Computed values

We ran r²SCAN on HSE06 geometries on the lanthanum-silicon pair (La_Zr–Si_Hf) in hafnium zirconate (HfZrO₄) (space group Pc, No. 7) (polar orthorhombic phase, Hf and Zr in alternate (001) planes, charge 0, spin 1/2, about C1 symmetry, nucleus: Zr with 7 O at 2.03 to 2.41 Å, 2.05 Å from the atom with the most spin) (remark: a lower, rearranged state exists; the isotropic part is numerically unsure by about 3 MHz; the isotropic part lacks core polarization; in a test radical the isotropic part was over 25% off the all-electron value) and found that its isotropic ⁹¹Zr hyperfine coupling a is 8.08 MHz.
When Al on Zr's site next to Ta on Zr's site in monoclinic ZrO2 (space group P21/c) (charge -1, spin 1/2, about C1 symmetry, nucleus: Zr with 7 O at 2.04 to 2.28 Å, 3.4 Å from the atom with the most spin) is calculated with r²SCAN on HSE06 geometries (remark: hardly checked against measurements for such a metal; the isotropic part is numerically unsure by about 3 MHz; the isotropic part lacks core polarization; in a test radical the isotropic part was over 25% off the all-electron value), the isotropic ⁹¹Zr hyperfine coupling a is -10.7 MHz.